DFT results

Formula	Functional	ΔE relative to P63mc [meV per atom]
rock-salt CSi	GFN1-xTB (tight binding)	828.0